r²SCAN predicts that BaIrNiCu (R3m) (+1.6% biaxial strain in the (0001) plane) has a density of states within about 0.2 eV of the Fermi level of 0.582 states/eV per atom, a mean Fermi velocity of 2.800 10⁵ m/s, an energy relative to the unstrained cell of 9.682 meV/atom and a mean in-plane stress, positive in tension of 4.484 GPa. PBEsol predicts that Mg2V2O7 (P-1) (-1% biaxial strain in the (010) plane) (remark: without LO-TO splitting) has a highest zone-center phonon of 1029 cm-1. PBEsol predicts that Cs2RhClBr5 (I4mm) has a density of states within about 0.2 eV of the Fermi level of 0.997 states/eV per atom, a spin polarisation near the Fermi level of -57.22 %, a shear modulus (Hill average) of 5.33 GPa, a Young's modulus (Hill average) of 13.95 GPa, an elastic constant C11 of 21.55 GPa and an elastic constant C12 of 4.19 GPa. r²SCAN gives LaNbO4 (C2/m) a lowest optical phonon at the zone centre (negative if imaginary) of -136.0 cm⁻¹, a mean electronic relative permittivity of 4.131 and a long-wavelength refractive index (mean over directions) of 2.033. In experiments on LaNbO4 (C2/c), the refractive index is 2.2 (at 589 nm, greatest principal value).